DFT results

TiPtCuAl [F-43m] (on the lattice of TiNiCuAl) was studied in r2SCAN+rVV10, where its DOS within ~0.2 eV of EF equals 0.295 states/eV per atom and its average electron speed at the Fermi level equals 2.566 10⁵ m/s. SnSi3 [P-3m1] was studied in GFN1-xTB (tight binding), where its volume equals 24.1 Å3/atom. B1 Nb1 Ni1 [P-62m] was studied in HSE06 (remark: doubtful: the average over energy may be far from the value at the Fermi level itself, and can even change the other way), where its DOS within ~0.2 eV of EF equals 0.194 states/eV per atom. Within r2SCAN, C3 Hf1 Zr2 [P3m1] (+0.8% biaxial strain in the (0001) plane) is found to have a strain energy Es of 1.563 meV atom⁻¹ and an average in-plane normal stress (+ tensile, − compressive) of 1.903 GPa. Within r2SCAN, Au1 Mo1 [Pmmn] is found to have a ΔHf of 0.21 eV/atom. Ge1 Ta1 Ti1 [I4/mmm] was studied in PBEsol (remark: without LO-TO splitting), where its highest optical phonon frequency at Γ equals 275 cm-1. C1 Hf1 Nb1 [P3m1] (on the lattice of NbWC) was studied in MS2, where its DOS within ~0.2 eV of EF equals 0.744 states/eV per atom and its average electron speed at the Fermi level equals 3.526 10⁵ m/s. Ag3 Pt1 [P4/mmm] was studied in r2SCAN (remark: without LO-TO splitting), where its highest optical phonon frequency at Γ equals 175 cm-1.